DFT results

Crystal; Symmetry; Theory; Remark; Energy relative to the P63mc phase [meV per atom]
21R-CSi; -; non-SCC DFTB (tight binding); -; -1.47
15R-SZn; -; LDA; -; 0.42
MoN; No. 139; PET-OMAD-S (machine-learned potential); doubtful: it includes the strain energy of another functional's geometry; 280.8
CaGe₂; No. 139; PBE; doubtful: it includes the strain energy of another functional's geometry; 185.5